{"formula": "anatase-type zirconia", "sg": "I4_1/amd", "xc": "GGA-PBEsol", "lowest Γ-point phonon frequency excluding acoustic modes (imaginary reported as negative) [1/cm]": 128.2, "average electronic part of the relative permittivity": 4.476, "long-wavelength refractive index n_∞ averaged over polarisation directions": 2.116, "birefringence (n_e − n_o)": -0.048, "experiment": "ZrO2 (baddeleyite, P21/c): size of the birefringence = 0.07 (single crystal, at 589 nm); ZrO2 (phase not stated): electronic permittivity = 4.8 (refractive index squared), refractive index = 2.1 (at 633 nm)"}